Computed values

compound  system  theory  sum of Ba atomic spin populations [electrons]  sum of Hf atomic spin populations [electrons]  sum of O atomic spin populations [electrons]  sum of W atomic spin populations [electrons]
monoclinic HfO2  Ba_Hf–W_Hf pair, spin-1/2 center with charge -1 and roughly C1 symmetry  PBEsol on HSE06 geometries  0.00  0.05  0.24  0.71